{"formula": "the aqueous equilibrium [LaF2(H2O)6]⁺ + F⁻ ⇌ [LaF3(H2O)5] + H2O", "xc": "PBE0-D3(BJ)/SMD//B3LYP-D4 with no outer waters", "remark": "the same calculation in ωB97M-V/SMD missed its lab check; the method's mean absolute error on like measurements is 8.8 log units", "log K for binding at 25 °C": 9.9}
{"formula": "substitution of NH3 for H2O in aqueous [Co(H2O)6]²⁺ to form [Co(NH3)(H2O)5]²⁺", "xc": "r2SCAN-D4/SMD//B3LYP-D4 with no outer waters", "remark": "the same calculation in ωB97M-V/SMD missed its lab check; the method's mean absolute error on like measurements is 8.8 log units", "log K for binding at 25 °C": 5.1}